First-principles data

| compound | symmetry | case | theory | remark | result |
|---|---|---|---|---|---|
| ordered Ga0.75Al0.25P | P3m1, trigonal | neutral antisite gallium on the phosphorus sublattice (GaP) (site 3 of 8), 48-atom cell, from the pure elements | vdW-DF2 | doubtful: it includes the strain energy of another functional's geometry | formation energy 2.47 eV |
| InGa4NAs4 | R3m, rhombohedral | - | HSE06 | doubtful: it includes the strain energy of another functional's geometry | formation energy -0.30 eV per atom |
| Hf3Sb | I-4, tetragonal | - | HSE03 | - | density of states within about 0.4 eV of the Fermi level 0.522 states/eV per atom |
| LaScGa2 | Fm-3m, cubic | neutral gallium-site vacancy (VGa), 32-atom cell, from the pure elements | PET-OMat-S (machine-learned potential) | - | formation energy 1.35 eV |
| D022 vanadium trialuminide | - | scandium on the aluminum site (Sc_Al) (site 1 of 2), 1 in 27 | r²SCAN | doubtful: the average over energy may be far from the value at the Fermi level itself, and can even change the other way | density of states within about 0.4 eV of the Fermi level 0.305 states/eV per atom |
| SrMgNiGa | R3m, rhombohedral | neutral antisite nickel on the magnesium sublattice (NiMg), 32-atom cell, from the pure elements | WC | doubtful: it includes the strain energy of another functional's geometry | formation energy 0.40 eV |
| Ba2As | I4/mmm, tetragonal | tin on the arsenic site (SnAs), 1 in 10 | r²SCAN | - | density of states within about 0.4 eV of the Fermi level 0.468 states/eV per atom |
| gamma-silver sulfide iodide | - | arsenic on the sulfur site (AsS), 1 in 7 | r²SCAN | - | lattice constant a 6.975 Å; lattice constant c 8.426 Å; mean distance from the doped site to its 6 nearest neighbours 2.611 Å; change in volume per atom 0.173 % |